| compound | space group | theory | electronic part of the relative permittivity at the r²SCAN level |
|---|---|---|---|
| Cs2NaIrF6 | No. 164 | DFT-r2SCAN | 2.32 |